Simulation summary

Crystal & Space group & Case & Functional & Remark & Result \\
\hline
hydroxylated wz-ZnO(0001) (5.6 μ-OH nm⁻²) & - & C atom (bonded to 3 H and Si; one of 3 alike) of intact adsorbed SiMe3(NMe2), coverage 0.92 × 10¹⁴ cm⁻² & PBEsol ΔSCF on r2SCAN+rVV10 geometries & its lab check passed, but had no case like this; the slab has an unscreened polarization field; the slab's own field lowers the top's lines by roughly 0.2 eV against the substrate's; a bond of the surface opens & C 1s binding energy (referenced to the vacuum level of the adsorbate-free surface, calibrated to one measured line) 288.39 eV \\
hexagonal La2O3 & P-3m1 & F on O's site next to a vacancy of O, charge -3, spin 1, on the O site with 6 La at a mean 2.73 Å and the O site with 4 La at a mean 2.39 Å, about C1 symmetry, nucleus: La with 6 O at 2.31 to 2.72 Å and 1 F at 2.95 Å, 3.83 Å from the atom with the most spin & DD-PBE0 on HSE06 geometries & hardly checked against measurements for such a metal; the ground state is unsure; the orbital term is left out, and may be large; the isotropic part lacks core polarization & isotropic part of the ¹³⁹La hyperfine tensor 114 MHz; anisotropic ¹³⁹La hyperfine coupling constant b (A∥ = a + 2b) 12.6 MHz \\
amorphous ternary oxide containing gallium and zinc in a mole ratio of 1 to 2 & - & O atom (neighbours Zn at 1.93 Å (which has 4 O), Zn at 2.01 Å (4 O), Zn at 2.03 Å (4 O), Zn at 2.27 Å (4 O)), sample 1, generated by quenching, no defect introduced, smeared by 1 eV, energy axis anchored to the peak position measured for ZnO & r2SCAN with a full core hole & such values missed their lab check; a learned potential made the glass & oxygen K-edge XAS onset (0.25 Mb cross-section threshold) 531.68 eV; spectral centroid E_c of the oxygen K-edge absorption in the range 528 to 548 eV 538.13 eV; location of the 1st of 2 maxima in the O K-edge absorption cross-section 533.8 eV; O K-edge XAS peak position (peak 2 of 2) 537.0 eV \\
cubic C & Fd3̄m & Se on a lattice site, charge +1, spin 1/2, about Cs symmetry, nucleus: C with 3 C at 1.50 to 1.53 Å and 1 Se at 1.79 Å, 1.79 Å from the atom with the most spin & r2SCAN on HSE06 geometries & - & N↑ − N↓ in the atom's Voronoi cell 0.106 electrons \\
elementary step Al(CH₃)₂Cl* → Al(CH₃)₂* + Cl* over Al/Ni-terminated NiAl(110) with 12.8 Al adatoms per nm² & - & surface cell area 0.94 nm² & RPBE//rev-vdW-DF2 & an adsorbed state may be short-lived; the surface itself rearranges; further bonds break past the saddle & reverse barrier height, E_b,rev, from products at infinite separation on the surface 0.21 eV \\
ferroelectric orthorhombic HfO₂ & - & complex of Si incorporated on the Hf sublattice and an O interstitial, charge +1, spin 1/2, about C1 symmetry, nucleus: Si with 6 O at 1.72 to 1.89 Å, part of the defect, 1.81 Å from the atom with the most spin & r2SCAN on HSE06 geometries & the electron may be partly the host's own; the isotropic part lacks core polarization & isotropic hyperfine constant a(²⁹Si) 17.2 MHz; ²⁹Si anisotropic hyperfine parameter b (with A∥ = a + 2b) -0.63 MHz \\
the first intermediate in the aqueous cleavage of the Si-N bond of Si(NH2)2(OH)-NHSiH3 (a cluster model of silicon nitride) by water & - & 2 further explicit waters, in pure water, associative path; at this point: adduct & B3LYP-D4/C-PCM & - & d(Si–N) for the bond to the leaving group 1.740 Å \\
zinc-blende CdTe & F4̄3m & Pd incorporated on the Cd sublattice & DD-RSH-CAM & - & emission FWHM at 300 K for electron capture in charge state 0 0.25 eV \\